Simulation summary

nickel disilicide (NiSi$_2$), densely packed step exposing a triangular microfacet (step B) on the (111) facet, fluorite structure, unreconstructed, terrace ending in a whole Si-Ni-Si layer, one layer high, from the vicinal (553) surface with terraces 14.3 Å wide, third lowest-energy edge termination in PBEsol at midway chemical potentials, whose least coordinated atom is Si with 4 neighbours, with 1 more Si atom per period than the crystal and its terraces would have, mean over the Si atoms with 6 neighbours within 2.80 Å
functional: GGA-PBEsol
outward displacement from the bulk site (normal to the vicinal surface): -0.15 Å
mean change in its bond lengths from the bulk: -2.1 %

RuAl (Pm-3m), step along [010] on the Al-ended (100) surface, unreconstructed, one layer high, from the vicinal (501) surface with terraces 14.9 Å wide, second lowest-energy edge termination in PBEsol at midway chemical potentials, whose least coordinated atom is Al with 8 neighbours, with 0.5 fewer Al atoms per period than the crystal and its terraces would have, for the Al atom with 8 neighbours within 3.09 Å
functional: GGA-PBEsol
outward displacement from the bulk site (normal to the vicinal surface): -0.16 Å
mean change in its bond lengths from the bulk: -2.4 %

cubic elemental silver (Ag) (Fm-3m), step kink (step edge ∥ [011]) on the (100) surface, for the silver atom having 6 neighbors in a 3.44 Å radius, on the unreconstructed high-index (29 -5 3) face with one kink every 11.5 Å and 10.4 Å wide terraces
functional: GGA-PBEsol
outward displacement from the bulk site (normal to the vicinal surface): -0.15 Å
mean change in its bond lengths from the bulk: -2.6 %
centre of its occupied d states (relative to the Fermi level): -3.99 eV

Al (Fm-3m), open step along [11-2] on the (111) surface, unreconstructed, one layer high, from the vicinal (132) surface with terraces 5.7 Å wide, for the Al atom with 8 neighbours within 3.41 Å
functional: GGA-PBEsol
outward displacement from the bulk site (normal to the vicinal surface): -0.03 Å
mean change in its bond lengths from the bulk: -0.7 %

WSi2, step along [3-31] on the (110) surface, C11b structure, unreconstructed, one layer high, from the vicinal (4 3 -3) surface with terraces 7.9 Å wide, mean over the W atoms with 8 neighbours within 3.13 Å
functional: GGA-PBEsol
outward displacement from the bulk site (normal to the vicinal surface): -0.13 Å
mean change in its bond lengths from the bulk: -1.5 %
centre of its occupied d states (relative to the Fermi level): -2.51 eV

hexagonal ruthenium metal (Ru) (P6$_3$/mmc), densely packed steps that alternate between A and B on the (0001) facet, vicinal (01-14), 4.7 Å terraces, step height 1 ML, no reconstruction, avg. of 2 alternating steps, avg. over Ru sites with CN = 7 for r$_{cut}$ = 3.15 Å
functional: GGA-PBEsol
outward displacement from the bulk site (normal to the vicinal surface): -0.14 Å
mean change in its bond lengths from the bulk: -2.5 %
centre of its occupied d states (relative to the Fermi level): -2.58 eV

cubic rhodium metal (Rh) (Fm-3m), step edge parallel to [011] between (100) terraces, unreconstructed monatomic step, vicinal (11 -1 1) surface, terrace width 14.7 Å, averaged over Rh atoms with coordination number 8 (cutoff 3.20 Å)
functional: GGA-PBEsol
outward displacement from the bulk site (normal to the vicinal surface): -0.08 Å
mean change in its bond lengths from the bulk: -1.1 %
centre of its occupied d states (relative to the Fermi level): -2.41 eV

molybdenum disilicide (MoSi$_2$), step edge parallel to [1-11] between (110) terraces, C11b structure, unreconstructed, one layer high, from the vicinal (4 3 -1) surface with terraces 13.7 Å wide, second lowest-energy edge termination in PBEsol at midway chemical potentials, whose least coordinated atom is Si with 5 neighbours, with 1 more Si atom per period than the crystal and its terraces would have, mean over the Mo atoms with 8 neighbours within 3.13 Å
functional: GGA-PBEsol
outward displacement from the bulk site (normal to the vicinal surface): -0.11 Å
mean change in its bond lengths from the bulk: -1.2 %
centre of its occupied d states (relative to the Fermi level): -2.38 eV

cubic nickel monoaluminide (NiAl) (Pm-3m), step edge parallel to [1-10] between (110) terraces, stepped (3 3 -1) surface, terraces 8.6 Å across, non-reconstructed one-layer step, edge termination of second-lowest PBEsol formation energy with chemical potentials halfway between their limits, most undercoordinated atom Ni (7 neighbors), depleted in Al by 0.5 atoms per repeat length relative to bulk and terraces, values for the Ni with 13 neighbors inside a 2.98 Å radius
functional: GGA-PBEsol
outward displacement from the bulk site (normal to the vicinal surface): 0.08 Å
mean change in its bond lengths from the bulk: 0.2 %
centre of its occupied d states (relative to the Fermi level): -2.06 eV

cubic tungsten (W) (Im-3m), step edge parallel to [1-10] between (110) terraces, 9-fold coordinated W atom (neighbors within 3.28 Å) on the stepped (9 9 -2) surface with 14.2 Å wide terraces and unreconstructed single-layer steps
functional: GGA-PBEsol
outward displacement from the bulk site (normal to the vicinal surface): -0.13 Å
mean change in its bond lengths from the bulk: -2.1 %
centre of its occupied d states (relative to the Fermi level): -2.45 eV

cubic titanium mononitride (TiN) (Fm-3m), step edge parallel to [010] between (100) terraces, 4-fold coordinated Ti atom (neighbors within 2.53 Å) on the stepped (201) surface with 4.2 Å wide terraces and unreconstructed single-layer steps
functional: GGA-PBEsol
outward displacement from the bulk site (normal to the vicinal surface): -0.17 Å
mean change in its bond lengths from the bulk: -3.9 %
centre of its occupied d states (relative to the Fermi level): -3.33 eV

cubic iridium (Ir) (Fm-3m), A-type step on the (111) surface, unreconstructed monatomic step, vicinal (557) surface, terrace width 13.3 Å, averaged over Ir atoms with coordination number 9 (cutoff 3.25 Å)
functional: GGA-PBEsol
outward displacement from the bulk site (normal to the vicinal surface): -0.08 Å
mean change in its bond lengths from the bulk: -0.8 %
centre of its occupied d states (relative to the Fermi level): -3.19 eV

CoSi2, B step (close-packed, with a triangular microfacet) on the (111) surface, fluorite structure, unreconstructed, terrace ending in a whole Si-Co-Si layer, one layer high, from the vicinal (553) surface with terraces 14.1 Å wide, second lowest-energy edge termination in PBEsol at midway chemical potentials, whose least coordinated atom is Si with 4 neighbours, with 1 more Si atom per period than the crystal and its terraces would have, mean over the Si atoms with 6 neighbours within 2.76 Å
functional: GGA-PBEsol
outward displacement from the bulk site (normal to the vicinal surface): -0.12 Å
mean change in its bond lengths from the bulk: -1.8 %

rhombohedral germanium monotelluride (GeTe) (R3m), (11-20) face, polar rhombohedral structure, 16.8 Å slab, relaxed in the 1×1 cell, cut between atomic planes 2.09 Å apart, with Ge and Te outermost on both sides, for the Te atom 2.03 Å below the outermost atom
functional: r²SCAN
outward displacement from the bulk site: 0.06 Å
lateral displacement from the bulk site: 0.06 Å
Bader charge: -0.39 e
shortest Te-Ge distance: 2.807 Å

hexagonal cobalt (Co) (P6$_3$/mmc), [1-100]-oriented open step edge on the (0001) face, vicinal (11-24), 2.5 Å terraces, step height 1 ML, no reconstruction, avg. of 2 alternating steps, avg. over Co sites with CN = 6 for r$_{cut}$ = 2.92 Å
functional: GGA-PBEsol
outward displacement from the bulk site (normal to the vicinal surface): -0.13 Å
mean change in its bond lengths from the bulk: -2.8 %
centre of its occupied d states (relative to the Fermi level): -2.08 eV
atomic magnetic moment: 1.91 μB

cubic molybdenum (Mo) (Im-3m), step edge parallel to [010] between (100) terraces, unreconstructed monatomic step, vicinal (901) surface, terrace width 14.1 Å, averaged over Mo atoms with coordination number 13 (cutoff 3.25 Å)
functional: GGA-PBEsol
outward displacement from the bulk site (normal to the vicinal surface): 0.04 Å
mean change in its bond lengths from the bulk: -0.7 %
centre of its occupied d states (relative to the Fermi level): -2.81 eV